Crystal; System; Functional; Remark; Result
loss of one F atom from adsorbed CCF3 to the Rh(100) surface, leaving CCF2* and F*; -; harmonic transition-state theory on rev-vdW-DF2; this method missed its lab check on barriers; "log10 of the forward rate constant in s⁻¹ at 200 °C 3.1; log10 of the forward rate constant in s⁻¹ at 300 °C 4.9; log10 of the forward rate constant in s⁻¹ at 400 °C 6.2; log10 of the reverse rate constant in s⁻¹ at 300 °C, per site at unit coverages 5.1"
reaction Ir(MeCp)(cod)* → Ir(MeCp)* + cod* on Ir(111) precovered with 5.6 NH per nm²; 1.61 nm² cell, cod: 1,5-cyclooctadiene; harmonic transition-state theory on rev-vdW-DF2; "this method missed its lab check on clean surfaces' barriers; the layer has a lower arrangement that the search missed; the search may have missed a lower arrangement of the layer; the path may rise further; only an estimate, as no saddle converged; may be too fast, as any rise to the separated fragments isn't counted"; "log10 of the forward rate constant in s⁻¹ at 200 °C -10.1; log10 of the forward rate constant in s⁻¹ at 300 °C -5.9; log10 of the forward rate constant in s⁻¹ at 400 °C -2.9; log10(s_r) at 300 °C, with s_r the reactive sticking coefficient without blocking by the layer -15.0"
the reaction MoO2Cl2* → MoO2Cl* + Cl* on Mo(321) precovered with 16.2 B per nm²; 1.11 nm² cell; harmonic transition-state theory on r2SCAN+rVV10//rev-vdW-DF2; "the same calculation in rev-vdW-DF2 missed its lab check on clean surfaces' barriers; it may split as it lands; the barrier may be far too high, as the path may not begin at the reactant's lowest pose; the search may have missed a lower arrangement of the layer; may be too fast, as any rise to the separated fragments isn't counted"; "log10 of the forward rate constant in s⁻¹ at 200 °C 4.8; log10 of the forward rate constant in s⁻¹ at 300 °C 6.2; log10 of the forward rate constant in s⁻¹ at 400 °C 7.2"
the reaction Ru(CH2CHCHCH2)(PhEt)* → Ru(CH2CHCHCH)(PhEt)* + H* on Ru(10-15) precovered with 5.9 O per nm²; 1.69 nm² cell, PhEt: ethylbenzene; harmonic transition-state theory on r2SCAN+rVV10//rev-vdW-DF2; "the same calculation in rev-vdW-DF2 missed its lab check on clean surfaces' barriers; the layer rearranges into a higher form than its reference, and a lower one may exist; the search may have missed a lower arrangement of the layer; may be too fast, as any rise to the separated fragments isn't counted"; "log10 of the forward rate constant in s⁻¹ at 200 °C 9.6; log10 of the forward rate constant in s⁻¹ at 300 °C 10.2; log10 of the forward rate constant in s⁻¹ at 400 °C 10.6; log10(s_r) at 300 °C, with s_r the reactive sticking coefficient without blocking by the layer 0.0"